| Compound | Symmetry | Theory | Remark | Result |
|---|---|---|---|---|
| ThNi<sub>2</sub>H<sub>4</sub> | P6/mmm | r²SCAN | the magnetic order is undecided | maximum local magnetic moment 0.28 Bohr magnetons; net magnetization 0.12 T; absolute DOS spin polarization at E<sub>F</sub> 44 %; energy of the lowest non-ferromagnetic order relative to the ferromagnetic state 0.0 meV per magnetic atom |
| orthorhombic Ca<sub>2</sub>Si | - | GGA-PBEsol | - | average volume per atom 26.6 Å^3/atom |